At the r2SCAN meta-GGA level, BaSrCaFeO5 (Imm2) shows a mean interatomic distance between calcium and its 7 nearest neighbouring atoms of 2.450 Å.